Compound	Symmetry	Theory	Remark	Mean Fermi speed [10⁵ m/s]
TlGaBi2	P4/mmm	PBEsol	doubtful	6.406
AuInAsCl	P3m1	rev-vdW-DF2	doubtful	3.881